the N_O substitution in the TiN(001)/amorphous HfO₂/TiN(001) sandwich containing 5.2 extra O per nm² (2.1 Å from the electrode's outer plane at interface 1, at a site bonded to 1 Hf + 1 Ti, 8.6×10¹³ per cm²) was studied in LAK (remark: one site in one model), where its number of Bader electrons that the electrode gains from the defect equals -0.11 and its Bader charge of the N atom equals -1.45 e. silicon substituted for hafnium in a stack of orthorhombic Hf₀.₅Zr₀.₅O₂ sandwiched between TiN(111) electrodes with 5.6 extra oxygen atoms per square nanometer (2.0 Å from the electrode's outer plane at interface 1, at a site bonded to 7 O, 6.3×10¹³ per cm²) was studied in r2SCAN (remark: one site in one model; the defect moves or rebonds away from this site), where its number of Bader electrons that the electrode gains from the defect equals -0.59, its length of the Si atom's shortest bond, to O equals 1.66 Å and its Bader charge of the Si atom equals 0.82 e. Within HSE06, interstitial O in a heterostructure of monoclinic ZrO₂(010) between TiN(001) electrodes (2.0 Å from the electrode's outer plane at interface 1, 9.2×10¹³ per cm²) (remark: one site in one model; the defect moves or rebonds away from this site) is found to have a number of Bader electrons that the electrode gains from the defect of -0.76 and a Bader charge of the O atom of -1.38 e.